According to HSE06 on r²SCAN geometries, an O atom (bonded to 1 In and 2 Ga; 2.26 Å from the defect) at interstitial H (charge -1; as a hydroxyl; nearest metals Ga at 2.6 Å, Ga at 2.7 Å, Ga at 2.8 Å, Ga at 2.9 Å and Ga at 3.0 Å) in amorphous In-Ga oxide (In:Ga = 1:5) (remark: such values missed their lab check; a learned potential made the glass; metals trap two of the electrons, and in HSE06 such forms are almost never as stable as charge +1; includes a lasting rearrangement of the glass) has a quadrupole coupling C_Q of ¹⁷O of 5.03 MHz.
According to r2SCAN meta-GGA, an O atom (bonded to 4 In; 3.51 Å from the defect) at interstitial H (charge +1; as a hydroxyl; nearest metals In at 2.6 Å, In at 2.7 Å, In at 2.7 Å, In at 2.9 Å and In at 2.9 Å) in amorphous In2O3 (a-In2O3) (remark: such values missed their lab check; a learned potential made the glass) has a quadrupole coupling C_Q of ¹⁷O of 2.99 MHz and a field-gradient asymmetry η of 0.45.
According to LAK on r²SCAN geometries, an O atom (bonded to 4 Zn; 3.35 Å from the defect) at an O vacancy (charge 0; the missing O was bonded to 1 In and 2 Zn; nearest metals Zn at 1.4 Å, Zn at 1.7 Å, In at 1.9 Å, Zn at 3.4 Å and Zn at 3.5 Å) in amorphous ternary oxide containing indium and zinc in a mole ratio of 1 to 1 (remark: such values missed their lab check; a learned potential made the glass) has a quadrupole coupling C_Q of ¹⁷O of 2.81 MHz.
According to r2SCAN meta-GGA, an O atom (bonded to 3 In and 1 Ga; 2.94 Å from the defect) at interstitial H (charge +1; as a hydroxyl; nearest metals Ga at 2.5 Å, In at 2.6 Å, In at 2.8 Å, In at 2.8 Å and In at 3.1 Å) in amorphous multicomponent oxide with In, Ga and Zn cations in a mole ratio of 2:3:1 (remark: such values missed their lab check; a learned potential made the glass; the sign means little, as η is near 1) has a quadrupole coupling C_Q of ¹⁷O of -2.52 MHz and a field-gradient asymmetry η of 0.94.
According to HSE06 on r²SCAN geometries, an O atom (bonded to 1 Ga and 2 Zn at 1.79 to 1.89 Å) in amorphous ternary oxide containing gallium and zinc in a mole ratio of 1 to 1 (defect-free, quenched sample 8) (remark: such values missed their lab check; a learned potential made the glass) has a quadrupole coupling C_Q of ¹⁷O of 4.63 MHz.
According to HSE06 on r²SCAN geometries, an O atom (bonded to 2 In and 2 Ga; 3.35 Å from the defect) at an O vacancy (charge 0; the missing O was bonded to 3 In; nearest metals In at 1.6 Å, In at 1.8 Å, In at 2.3 Å, Ga at 3.6 Å and In at 3.8 Å) in amorphous ternary oxide containing indium and gallium in a mole ratio of 3 to 1 (remark: such values missed their lab check; a learned potential made the glass) has a quadrupole coupling C_Q of ¹⁷O of 1.92 MHz.
According to HSE06 on r²SCAN geometries, an O atom (bonded to 4 In at 2.15 to 2.47 Å) in amorphous In-Ga-Zn oxide (In:Ga:Zn = 4:1:1) (defect-free, quenched sample 6) (remark: such values missed their lab check; a learned potential made the glass) has a quadrupole coupling C_Q of ¹⁷O of -2.23 MHz.
According to r2SCAN meta-GGA, an O atom (bonded to 4 In; 3.99 Å from the defect) at interstitial H (charge +1; as a hydroxyl; nearest metals In at 2.6 Å, In at 2.7 Å, In at 2.7 Å, In at 2.8 Å and In at 2.8 Å) in amorphous In-Zn oxide (In:Zn = 5:1) (remark: such values missed their lab check; a learned potential made the glass) has a quadrupole coupling C_Q of ¹⁷O of 4.48 MHz and a field-gradient asymmetry η of 0.21.
According to r2SCAN meta-GGA, an O atom (bonded to 1 Ga and 2 Zn at 1.84 to 1.96 Å) in amorphous ternary oxide containing gallium and zinc in a mole ratio of 1 to 2 (defect-free, quenched sample 7) (remark: such values missed their lab check; a learned potential made the glass) has a quadrupole coupling C_Q of ¹⁷O of -5.25 MHz and a field-gradient asymmetry η of 0.79.
At the HSE06 on r²SCAN geometries level, an O atom (bonded to 2 Ga; 3.36 Å from the defect) at an O vacancy (charge +2; the missing O was bonded to 3 Ga; nearest metals Ga at 2.3 Å, Ga at 2.3 Å, Ga at 2.5 Å, Ga at 3.1 Å and Ga at 3.1 Å) in amorphous Ga2O3 (remark: such values missed their lab check; a learned potential made the glass) shows a quadrupole coupling C_Q of ¹⁷O of 6.10 MHz.
At the HSE06 on r²SCAN geometries level, an O atom (bonded to 2 Ga and 2 Zn; 2.49 Å from the defect) at interstitial H (charge -1; as H on metal; nearest metals Ga at 1.7 Å, Zn at 1.8 Å, Ga at 2.2 Å, Zn at 3.0 Å and Ga at 3.1 Å) in amorphous ternary oxide containing gallium and zinc in a mole ratio of 2 to 1 (remark: such values missed their lab check; a learned potential made the glass; usually not the lowest form at this charge) shows a quadrupole coupling C_Q of ¹⁷O of 1.84 MHz.
According to HSE06 on r²SCAN geometries, an O atom (bonded to 4 Zn; 2.75 Å from the defect) at an O vacancy holding one H (charge -1; as H on metal; the missing O was bonded to 1 In and 3 Zn; nearest metals Zn at 1.9 Å, Zn at 2.0 Å, Zn at 2.1 Å, In at 2.2 Å and Zn at 3.1 Å) in amorphous In-Zn oxide (In:Zn = 1:3) (remark: such values missed their lab check; a learned potential made the glass; it may ionize in a larger cell; metals trap two of the electrons, and in HSE06 such forms are almost never as stable as charge +1) has a quadrupole coupling C_Q of ¹⁷O of -1.88 MHz.